DFT results

trigonal InGa$_{2}$AsSb$_{2}$ in P3m1 by DFT-HSE06 => formation energy -0.23 eV per atom
monoclinic K$_{3}$RbAu$_{2}$P$_{2}$ in Pm by DFT-PBEsol => formation energy -0.46 eV per atom
trigonal NbVRuC in P$\bar{3}$m1 by MACE-MPA-0 (machine-learned potential) => formation energy -0.36 eV per atom
Na2ZnSnSTe3 in Cm by AM05 (remark: doubtful: it includes the strain energy of another functional's geometry) => formation energy -0.51 eV per atom
rhombohedral MgSnCl$_{6}$ in R$\bar{3}$ by DFT-r2SCAN => formation energy -1.46 eV per atom
rhombohedral CsClF$_{6}$ in R$\bar{3}$ by vdW-DF3-opt1 => formation energy -1.43 eV per atom
Ga3Al2BN6 in P3m1 by DFT-PBEsol => formation energy -0.81 eV per atom
trigonal CaLaCu$_{2}$As$_{2}$ in P$\bar{3}$m1 by DFT-HSE06 => formation energy -1.02 eV per atom
cubic ZnZrIrNi in F$\bar{4}$3m by DFT-PBEsol => formation energy -0.50 eV per atom
tetragonal CrGe$_{2}$ in I4/mmm by DFT-HSE06 => formation energy 0.39 eV per atom
Ca2MgAsSb in Cmc21 by rev-vdW-DF2 (remark: doubtful: it includes the strain energy of another functional's geometry) => formation energy -1.02 eV per atom
rhombohedral Hf$_{2}$Co$_{3}$Al in R$\bar{3}$m by DFT-PBEsol => formation energy -0.49 eV per atom
Ti3WCN3 in P4/mmm by SevenNet-l3i5 (machine-learned potential) => formation energy -1.17 eV per atom
tetragonal Cs$_{4}$Li$_{4}$PoTe$_{3}$ in I4mm by DFT-r2SCAN => formation energy -1.23 eV per atom
tetragonal Ir$_{10}$NiAg in I4/mmm by TM => formation energy 0.12 eV per atom
rhombohedral TaSiC$_{2}$ in R3m by DFT-r2SCAN => formation energy -0.02 eV per atom
orthorhombic Ta$_{3}$MoSi$_{2}$ in Fmm2 by DFT-PBEsol => formation energy -0.53 eV per atom
W2RuIr in I4/mmm by vdW-DF3-opt1 => formation energy -0.14 eV per atom
hexagonal ordered Hf$_{0.5}$Zr$_{0.5}$N in P6$_{3}$/mmc by rSCAN => formation energy -2.07 eV per atom
Cd3Hg2S4Te in R3m by PET-OMat-S+D3(BJ) (machine-learned potential) => formation energy -0.43 eV per atom
orthorhombic LaCoC$_{2}$ in Amm2 by PET-OMat-S (machine-learned potential) => formation energy -0.32 eV per atom
rhombohedral ordered Ga$_{1.5}$In$_{0.5}$S$_{3}$ in R3 by WC => formation energy -0.58 eV per atom
orthorhombic LaCaNiCu in Amm2 by DFT-PBEsol => formation energy -0.16 eV per atom
rhombohedral Mg$_{4}$HgSSe$_{4}$ in R3m by DFT-PBEsol => formation energy -1.04 eV per atom
trigonal InSiO$_{3}$ in P$\bar{3}$1m by DFT-HSE06 => formation energy -1.99 eV per atom
tetragonal SrCo$_{2}$Ge$_{2}$ in I4/mmm by SevenNet-l3i5 (machine-learned potential) => formation energy -0.44 eV per atom
tetragonal BeInAlSe$_{4}$ in I$\bar{4}$ by DFT-PBEsol => formation energy -0.70 eV per atom
hexagonal ScAgSn in P$\bar{6}$m2 by vdW-DF3-opt1 => formation energy -0.47 eV per atom
trigonal HfSn$_{2}$C$_{3}$ in P3m1 by WC => formation energy 0.43 eV per atom
cubic ZrFe$_{4}$Pd in F$\bar{4}$3m by DFT-PBEsol => formation energy -0.22 eV per atom
hexagonal V$_{4}$GaAlN$_{2}$ in P$\bar{6}$m2 by r²SCAN+SOC => formation energy -0.87 eV per atom
monoclinic MoAsP in C2/m by DFT (LDA) => formation energy -0.43 eV per atom